Simulation summary

| compound | space group | case | method | remark | result | experiment |
|---|---|---|---|---|---|---|
| CrRhPt14 | P4/mmm | V_Pt^{0} (site 2 of 5), cell size N_atoms = 32 | PBEsol+DMFT | - | largest lasting moment of a d shell in the paramagnet 3.608 μB; largest instantaneous moment of a d shell 3.827 μB | - |
| AlAsO4 (aluminum arsenate) | Cmmm | (100) slab, 6.0 Å thick | HSE12 | - | calculated smallest direct gap 1.369 eV | - |
| Y5Ag2In | I4/mcm | neutral In vacancy, 32-atom cell | BEEF-vdW | - | density of states within about 0.4 eV of the Fermi level 1.274 states/eV per atom | - |
| Ta2NbW2Mo4 | C2/m | - | PET-OMat-S (machine-learned potential) | - | shear modulus (Hill average) 93.63 GPa; Young's modulus (Hill average) 248.6 GPa; Poisson's ratio (Hill average) 0.327; longitudinal speed of sound in a polycrystal 5.218 km/s; transverse speed of sound in a polycrystal 2.643 km/s; elastic Debye temperature 345.7 K | - |
| Hf4C3 | R-3m | - | r2SCAN+SOC | - | density of states within about 0.2 eV of the Fermi level 0.388 states/eV per atom | - |
| TaSbO5 | Pmc21 | - | LAK | - | hole mass (harmonic mean over directions) 2.118 m_e | - |
| MoPt6Pd | P4/mmm | Cu_Pt (next to 4 Pd and 8 Pt), substitution level 1/24 | r2SCAN+rVV10 | - | substitution energy 0.18 eV | - |
| CoNiCu2 | P-6m2 | (11-20) surface, 7.4 Å film | MACE-MPA-0 (machine-learned potential) | - | surface energy 1.95 J/m² | - |
| Ag2CuTiS4 | I-42m | Cr_Ti, substitution level 1/4 | PBEsol | - | substitution energy 1.73 eV | - |
| MgMnAu2 | Fm-3m | (110) slab, 9.0 Å thick | PBEsol | - | net moment 1.03 μB per atom | - |
| Ru4Pd4SbAs3 | P-43m | - | PET-OMAD-S (machine-learned potential) | - | energy of formation -0.12 eV per atom | - |
| Ga2PSb | I-42d | (110) slab, 16.3 Å thick | PBEsol | - | surface energy 0.70 J/m² | - |
| Y2MnS4 | Cmc21 | V_Y^{0} (7-fold site), cell size N_atoms = 28 | HSE06 | not the ground state | calculated widest gap near the Fermi level 0.688 eV; calculated gap between filled and empty levels 0.039 eV; net spin moment of the cell 17 μB; largest spin moment on one atom 4.527 μB | - |
| Co2PtAl3 | P4/mmm | - | PBEsol | - | volume 12.3 Å³ per atom | - |
| HfV8Mo3 | P3m1 | Vac_Mo^{0} (next to 4 Mo and 12 V), supercell size: 36 atoms, reference: pure elements | rMS-RPBEl | doubtful: it includes the strain energy of another functional's geometry | defect formation energy 5.46 eV | - |
| VTe2H | R3m | two-dimensional structure, 1-layer | r2SCAN+D3(BJ) | - | energy of formation -0.23 eV per atom | - |
| SrMnSb2 | P4/nmm | (101) surface, 12.2 Å film | r2SCAN | not the ground state | net moment 0.92 μB per atom | - |
| cubic calcium metasilicate perovskite | - | Ta_Ca, substitution level 1/8 | r2SCAN | doubtful: the cell's symmetry or starting geometry may have kept it from a lower structure | mean distance from the doped site to its 12 nearest neighbours 2.536 Å | - |
| Pd2Pt6Si | Immm | - | PET-MAD-S 1.6 (machine-learned potential) | - | bulk modulus 212 GPa | - |
| MoCuAl2 | Cmmm | V_Al^{0}, cell size N_atoms = 32 | HSE06 | - | density of states within about 0.4 eV of the Fermi level 0.299 states/eV per atom | - |
| ZrVSb | I4/mmm | - | r2SCAN+D3(BJ)-ATM | - | density of states within about 0.2 eV of the Fermi level 0.559 states/eV per atom | - |
| CaPuO4 | R-3m | (11-20) surface, 7.7 Å film | PBEsol | doubtful | density of states within about 0.2 eV of the Fermi level 0.682 states/eV per atom; spin polarisation near the Fermi level 100 % | - |
| Ru4Pt3 | I4/mmm | (110) slab, 5.7 Å thick | r2SCAN | - | mean distance to the nearest neighbour 2.591 Å; distance between the film's outermost nuclei 3.786 Å; shortest distance between two atoms 2.520 Å | - |
| Sr2Sn2Bi | - | (110) surface slab, thickness: approx. 9 Å, indexing: ordered cell, substitution: Ge for outermost Sn | HSE06 | - | calculated band gap 0.00 eV | - |
| CsCl-type iron monosilicide | - | (110) slab, 5.8 Å thick | WC | - | density of states within about 0.2 eV of the Fermi level 0.903 states/eV per atom | - |
| MgSiO3 post-perovskite | Cmcm | Bi substituting for Si, 8.33% Bi | evGW0@r2SCAN | - | calculated widest gap near the Fermi level 2.463 eV; calculated gap between filled and empty levels 2.248 eV | undoped MgSiO3 (enstatite, Pbca): band gap 8.8 eV (300 K, normal-incidence specular reflectance) |
| Ca2Al2Se5 | P-3m1 | In_Al, substitution level 1/8 | PET-OMat-S+D3(BJ) (machine-learned potential) | - | substitution energy 0.62 eV | - |
| Fr2Ag2HfSe4 | C2 | Pt_Ag (site 1 of 2), substitution level 1/8 | DD-RSH-CAM | - | calculated gap between filled and empty levels 2.082 eV; net spin moment of the cell 1 μB; largest spin moment on one atom 0.562 μB | - |
| MgCd2Zn3Te6 | Pmm2 | As_Te (site 3 of 6), substitution level 1/12 | LDA | doubtful | net spin moment of the cell 0.393 μB; largest spin moment on one atom 0.091 μB | - |
| Sn3SeTe2 | P-3m1 | S_Se, substitution level 1/4 | WC | doubtful: it includes the strain energy of another functional's geometry | substitution energy 0.24 eV | - |
| Sc2Zn3In3 | Pmmm | Nb_Sc, Nb doping level: 25% | PBEsol | - | density of states within about 0.4 eV of the Fermi level 0.372 states/eV per atom | - |
| MgCo4Ga3 | R-3m | In_Ga (8-fold site), substitution level 1/12 | LDA | - | density of states within about 0.4 eV of the Fermi level 0.581 states/eV per atom | - |